crystal; space group; system; method; remark; result
reaction of adsorbed MoO₂Cl₂ with adsorbed SiH₃ to form adsorbed MoO₂Cl and SiH₃Cl on Mo(321); -; -; RPBE//rev-vdW-DF2; this method puts whole depositions too far uphill; ΔE_rxn (species adsorbed separately) 1.11 eV
orthorhombic Pca2₁ HfO₂; -; (001)-oriented film, 0% biaxial strain; GGA-PBEsol; not checked against measurements; "unit-cell edge length a 5.228 Å; b-axis lattice parameter 5.018 Å; unit-cell dimension along the c axis 5.041 Å"
gaseous AlH2(N(CH3)2); -; -; ωB97X-D3(BJ); -; net dipole moment 1.06 D
germanium-doped Hf₀.₅Zr₀.₅O₂ in the polar Pca2_1 phase, Ge on 6.25% of cation sites; -; (111) layer, -2% biaxial strain, one quasi-random Hf₁₅Zr₁₅Ge₂O₆₄ structure, lowest polarization-inversion path found with no constraint on the path, 32 formula units; r²SCAN+rVV10; "not checked against measurements; the path passes a structure below both polar states"; activation barrier for ferroelectric switching 1.2 meV per formula unit
a-SiN:H ([H] = 20 at.%, cell composition Si₄₄N₆₂H₂₆); -; reaction Si-H + H2 → Si-H + H2 of one molecule with one Si-H bond, attack at Si bearing 1 H and 3 N, leaving H attached to 1 Si, one 1.45 Å bond chosen as representative; rev-vdW-DF2 on r²SCAN+rVV10 geometries; "not checked against measurements; the glass is a bond-switching model"; encounter complex energy relative to the infinitely separated molecule and glass 0.56 eV
amorphous SiO₂ surface with an OH density of 4.1 nm⁻²; -; TaCl5 adsorbed, 1.45 nm² supercell; r²SCAN+rVV10; "one patch of a glass that a learned potential made; the slab has a lower form"; "closest Ta···O contact, Ta of the molecule to O of the surface 2.24 Å; closest Cl···H contact, Cl of the molecule to H of the surface 2.37 Å; maximum Ta-Cl bond elongation upon adsorption 4 %; Bader net charge of the adsorbate -0.06 e"
bare NiSi (010) substrate (Pnma axes, b < a, c); -; "surface Si atom (bonded to H, 4 Ni and Si; 0.1 Å above the adsorbate-free surface's top heavy atom) beside reacted SiH4 (split into SiH3 (on Ni and Si) and H (on Si)), adsorbate coverage of 0.89 per nm²"; RPBE ΔSCF on r²SCAN+rVV10 geometries; "its lab check passed, but had no case like this; the thin slab distorts; the surface is metastable, as it has a lower form; other products may be lower"; "BE(Si 2p3/2) relative to the Fermi edge with single-line experimental calibration 99.26 eV; binding energy offset of the silicon 2p3/2 photoemission peak from the substrate's own peak -0.41 eV"
gas-phase electron-impact dissociative ionization CoO + e⁻ → O⁺ + Co + 2e⁻; -; -; CCSD(T)//ωB97X-D3(BJ); "not checked against measurements; some of this molecule's thresholds have a large triples correction"; thermochemical threshold at 0 K 17.99 eV
near-interfacial O_i defect in an a-HfO₂/a-InGaZnO₄ stack; -; at a depth of 3.9 Å in amorphous HfO₂ from interface 1, bonded to 3 Hf + 1 O for q = +2 and to 3 Hf for q = -2; HSE; "one site in one model; the glass itself may hold the carrier; includes a wider rearrangement of the stack; the defect moves or rebonds away from this site; not converged with the cell's size; its depth differs with its charge; this method missed its lab check"; "(+1/-2) charge transition level above the a-InGaZnO₄ VBM 1.85 eV; E_c − E(+1/-2), amorphous InGaZnO₄ 0.78 eV; (+1/-2) charge transition level above the a-HfO₂ VBM 1.48 eV; E_c − E(+1/-2), amorphous HfO₂ 4.07 eV"
an SnS-type monolayer of GeS; -; at +4% strain along the zigzag axis with the other axis held, relaxed from a polar start; PBEsol with spin-orbit coupling; not checked against measurements; "valence band maximum relative to the vacuum above (at 0.75 of the way from Γ to X) -4.966 eV; conduction band minimum relative to the vacuum above (at 0.80 of the way from Γ to X) -3.491 eV"
Cl_O in amorphous In-Zn oxide (In:Zn = 1:3); -; on a fourfold-coordinated O site with Zn (1.98, 2.03, 2.04 Å) and In (2.06 Å) neighbors in the pristine host; DD-PBE0; "a learned potential made the glass; not checked against measurements; one site in one model"; "V_O filling energy per ½Cl₂ (charge 0 vacant, +1 occupied, ε_F at the CBM, negative if energy is released) -1.13 eV; V_O filling energy per ½Cl₂ (charge +2 vacant, +1 occupied, ε_F at the CBM, negative if energy is released) -1.09 eV"
clean Si-Co-Si trilayer-terminated CoSi₂(111); -; "C atom (in C2H5; bonded to 3 H and C) of reacted ZnEt2 (split into C2H5Zn (on Co and Si) and C2H5 (on Si)), adsorbate coverage of 0.91 per nm²"; r²SCAN ΔSCF on r²SCAN+rVV10 geometries; "its lab check passed, but had no case like this; other products may be lower"; BE(C 1s) relative to the Fermi edge with single-line experimental calibration 283.82 eV
electron-attachment-induced fragmentation of vapor-phase VOCl into VCl⁻ and neutral O; -; -; r²SCAN-D4//ωB97X-D3(BJ); not checked against measurements; thermochemical threshold at 0 K 5.60 eV
the reaction N2* → 2 N* on Si-terminated NbSi2(10-12); -; -; harmonic transition-state theory on rev-vdW-DF2; "this method missed its lab check on barriers; the surface itself rearranges"; log₁₀(k_−1/s⁻¹), reverse step, per site with θ = 1 for each reacting adsorbate, T = 300 °C -10.1
gas-phase reaction Al(iPr-amd)(C2H5)2 → Al(iPr-amd)(C2H5) + C2H5; -; iPr-amd: N,N'-diisopropylacetamidinate; rev-vdW-DF2//PBE0-D3(BJ); not checked against measurements; 298 K enthalpy of reaction 311.9 kJ/mol
slab of Si₀.₅Ge₀.₅(100) with OH and H bonded to the Si and Ge atoms of each dimer, respectively, on alternating sides of the row; -; etch step (*Ge)(*GeH)(*Si)Si(OH) + HF(g) + H2O(g) → (*Ge)(*GeH)(*Si)SiF + H2O(g) + H2O(g) (HF replacing OH, with H2O as the proton's relay), reacting Si initially bonded to O (1.66 Å), Si (2.36 Å), Ge (2.40 Å) and Ge (2.47 Å), breaking the 1.66 Å bond, cell area 1.22 nm²; HSE06-D3(BJ)//r²SCAN+rVV10 with a CCSD(T) cluster correction; "not checked against measurements; one random arrangement of the alloy"; "total adsorption energy of the two co-adsorbed reactants (negative for exothermic adsorption) -1.12 eV; energy of the separated products relative to the separated reactants -0.38 eV; energy of the adsorbed products relative to the separated reactants -1.10 eV; desorption energy E_des of both gas-phase products 0.72 eV"
gadolinium-doped tetragonal HfO₂ (space group P42/nmc) with Gd on 6.25% of its cation sites and compensating vacancies on 1.56% of its O sites; -; ε_xx = ε_yy = -1% referred to the polar phase's (001) plane, this phase's own lowest-energy orientation, one SQS realization, Hf₃₀Gd₂O₆₃; DFT-LDA; not checked against measurements; "shortest pseudocubic lattice parameter 4.946 Å; intermediate axis length of the pseudocubic unit cell 5.047 Å; longest pseudocubic lattice constant 5.147 Å"
an O vacancy near the interface of amorphous HfO2 on amorphous InGaZn4O7; -; 6.7 Å into the amorphous InGaZn4O7 from interface 1, total charge +2, reaction: H in the O vacancy + H on a nearby anion → the vacancy + H2; HSE06 + transition-state theory with a kT/h prefactor; "one path at one site in one model; the reactants have a lower arrangement; not checked against measurements"; "log10 of the forward rate constant (s⁻¹) from the ZPE-corrected barrier at 125 °C 7.3; log10 of the forward rate constant (s⁻¹) from the ZPE-corrected barrier at 400 °C 9.8"
single gas-phase pair of neutral Cu and Pb atoms; -; zero of energy at infinitely separated atoms, lowest electronic state obtained; scalar-relativistic ωB97M-V; not checked against measurements; "pair potential V(r) at r = 0.35 Å 8324.8 eV; pair potential V(r) at r = 0.4 Å 5711.5 eV; pair potential V(r) at r = 0.45 Å 4043.5 eV; pair potential V(r) at r = 0.5 Å 2907.3 eV; pair potential V(r) at r = 0.6 Å 1534.1 eV; pair potential V(r) at r = 0.7 Å 857.6 eV"
wurtzite ZnO; P63mc; Be migration by the interstitial mechanism, path: the lowest for long-range travel within one plane, charge +2; HSE; not checked against measurements; "migration barrier E_m 0.80 eV; migration volume ΔV_m = ∂E_m/∂P -3.0 Å3; biaxial strain sensitivity of the activation energy for migration, (001) plane, tension positive -4 meV/%; minimum strain derivative of the migration barrier over orientations, uniaxial stress along [100] (tensile strain positive) -20 meV/%; maximum strain derivative of the migration barrier over orientations, uniaxial stress along [100] (tensile strain positive) 8 meV/%"
HfO₂ (polar orthorhombic, No. 29) doped with Y and Ta on 6.25% and 6.25% of the cation sites respectively; -; zero external stress, random alloy modelled by one Hf₂₈Y₂Ta₂O₆₄ SQS; DFT-LDA; not checked against measurements; "unit-cell edge length a 5.189 Å; b-axis lattice parameter 4.989 Å; unit-cell dimension along the c axis 5.009 Å"
NH₃(ads) layer on MoSi₂(110) (tetragonal phase, Mo/Si-term.); -; surface cell area 1.25 nm²; rev-vdW-DF2; "not checked against measurements; the program warned about an electronic state"; average chemisorption or physisorption energy per adsorbate at 5.6 per nm², negative if bound -0.89 eV
decomposition of adsorbed cyclo[C(CH₂CH₃)(SiI₃)CHCHCHCH] to adsorbed cyclo[C(CH₂CH₃)(SiI₂)CHCHCHCH] and adsorbed I on Si-terminated IrSi(011) (cell axes b < a < c); -; -; harmonic transition-state theory on optB88-vdW//rev-vdW-DF2; the same calculation in rev-vdW-DF2 missed its lab check on barriers; "lg(k_fwd/s⁻¹) at 200 °C 3.3; lg(k_fwd/s⁻¹) at 300 °C 5.2; lg(k_fwd/s⁻¹) at 400 °C 6.5; log₁₀(k_−1/s⁻¹), reverse step, per site with θ = 1 for each reacting adsorbate, T = 300 °C -13.6; log10 of the probability of reaction per surface impingement from the gas at 300 °C -0.1"
8-formula-unit BaTiO₃ perovskite supercell with 4 Zr substituted for Ti; -; one SQS supercell, zero stress, Cc symmetry, a_pc ≤ b_pc ≤ c_pc; DFT-LDA; not checked against measurements; "unit-cell edge length a 4.055 Å; unit cell parameter b 4.059 Å; length of lattice vector c 4.059 Å; formula unit volume V_fu 66.81 Å3; average inter-octahedral bond angle at the shared anions 175.4 deg; max(abs(α − 90°), abs(β − 90°), abs(γ − 90°)) 0.1 deg"